First-principles data

Q: What does PBEsol give for monoclinic YIn₅Bi₂O₁₄ (C2/m, No. 12)?
A: The bulk modulus is 154 GPa.

Task: estimate the PBEsol result for tetragonal BAl₂PAs₂ (I-4m2, No. 119).
Answer: bulk modulus 92 GPa

Task: estimate the PBEsol result for tetragonal Ba₂SrHf₂O₇ (I4/mmm, No. 139).
Answer: bulk modulus 135 GPa

Q: What does PBEsol give for CrFe4 (I4/mmm)?
A: The bulk modulus is 223 GPa.

Q: What does PET-OMAD-S (machine-learned potential) give for cubic Co₂AlSi₃ (Pn-3m, No. 224)?
A: The bulk modulus is 158 GPa.

Task: estimate the PBEsol result for trigonal PdAuCuSn₂ (P3m1, No. 156).
Answer: bulk modulus 113 GPa

Q: What does PBEsol give for LiZnSeCl (R3m)?
A: The bulk modulus is 39 GPa.

Q: What does PBEsol give for SrS2 (Immm)?
A: The bulk modulus is 44 GPa.

Q: What does LDA give for rhombohedral SnZnSe₂ (R3m, No. 160)?
A: The bulk modulus is 32 GPa.

Task: estimate the SevenNet-l3i5 (machine-learned potential) result for InSnSb (P3m1).
Answer: bulk modulus 29 GPa

Q: What does PET-OMat-S+D3(BJ) (machine-learned potential) give for orthorhombic LuGaTe₃ (Cmc2₁, No. 36)?
A: The bulk modulus is 28 GPa.

Task: estimate the PBEsol result for tetragonal PbSi₄C₅ (I-4, No. 82).
Answer: bulk modulus 194 GPa

Q: What does PBEsol give for orthorhombic TaZr₂TiN₄ (Cmmm, No. 65)?
A: The bulk modulus is 288 GPa.

Task: estimate the PBEsol result for rhombohedral Au₂SnSb₂ (R-3m, No. 166).
Answer: bulk modulus 86 GPa

Q: What does PBEsol give for orthorhombic CoCuPd₈ (Cmmm, No. 65)?
A: The bulk modulus is 201 GPa.

Task: estimate the PBEsol result for hexagonal TaMoPt₆ (P-6m2, No. 187).
Answer: bulk modulus 295 GPa

Task: estimate the PBEsol result for TiCu2Al (P4mm).
Answer: bulk modulus 139 GPa

Q: What does PBEsol give for Cu3MoAs2 (P-4m2)?
A: The bulk modulus is 145 GPa.

Task: estimate the PET-OMat-S+D3(BJ) (machine-learned potential) result for CaZnAsI (R-3m).
Answer: bulk modulus 33 GPa

Task: estimate the PBEsol result for orthorhombic Cd₄HgTe₅ (Imm2, No. 44).
Answer: bulk modulus 41 GPa

Task: estimate the PET-OMat-S+D3(BJ) (machine-learned potential) result for Ba2SrCaTe4 (I4/mmm).
Answer: bulk modulus 34 GPa

Q: What does PBEsol give for cubic Ag₄ICl₃ (Pm-3m, No. 221)?
A: The bulk modulus is 54 GPa.

Q: What does PBEsol give for orthorhombic Sc₂NiP (Amm2, No. 38)?
A: The bulk modulus is 119 GPa.

Task: estimate the PBEsol result for Sr2LiO2Br (R-3m).
Answer: bulk modulus 51 GPa

Q: What does PBEsol give for InGe2 (C2/m)?
A: The bulk modulus is 57 GPa.

Task: estimate the PBEsol result for rhombohedral Ti₂GaN (R3m, No. 160).
Answer: bulk modulus 170 GPa
Measurements on Ti2GaN (P63/mmc) find a bulk modulus of 189 GPa (anvil cell compression).

Q: What does Hartree-Fock give for tetragonal LuScAs₂O₈ (I-4, No. 82)?
A: The bulk modulus is 174 GPa.

Task: estimate the PBEsol result for orthorhombic SrLaAuSTe₂ (Cmcm, No. 63).
Answer: bulk modulus 50 GPa

Q: What does LDA give for trigonal Si₃GeSn₂ (P3m1, No. 156)?
A: The bulk modulus is 70 GPa.

Task: estimate the optB88-vdW result for CsAgC2 (P4/mmm).
Answer: bulk modulus 26 GPa

Task: estimate the PET-MAD-S 1.6 (machine-learned potential) result for MoTa2W3 (Amm2).
Answer: bulk modulus 197 GPa

Task: estimate the PBEsol result for tetragonal Y₂SnAlC (P4/mmm, No. 123).
Answer: bulk modulus 96 GPa